Simulation summary

Within DFT (PBEsol), the Cl_Cu substitutional defect at the (101) symmetric [010]-tilt grain boundary in θ-CuAl2 (area per solute atom of 0.92 nm²) (remark: not checked against measurements; a lower structure of the clean boundary exists; the solute relaxes over 1 Å off that site) is found to have a segregation energy from a substitutional site in bulk CuAl2 (negative if bound) (most stable site) of -1.01 eV.